{"compound": "Ca₂Ba₂Sb₂S", "space_group": "I4/mmm, No. 139", "method": "r²SCAN+rVV10", "volume per atom [A^3/atom]": 35}
{"compound": "In₅Pt₁₁", "space_group": "P2/m, No. 10", "method": "r2SCAN", "Pt 5d PDOS at EF (states/eV/Pt atom)": 0.51, "In 5s PDOS at EF (states/eV/In atom)": 0.085, "In 5p PDOS at EF (states/eV/In atom)": 0.11}